formula; space group; case; functional; remark; highest optical phonon frequency at Γ [cm^-1]
1T-Se₂Ta; -; -2% strain applied along the [11̄00] axis; rVV10; without LO-TO splitting; 254
SrCaCdGa; F-43m; -; LDA; without LO-TO splitting; 161
Al₂As₂GaSb; I4̄m2; -; PET-OMat-S (machine-learned potential); without LO-TO splitting; 353
Br₃ClRb₄; Pm3̄m; -; vdW-DF2; without LO-TO splitting; 105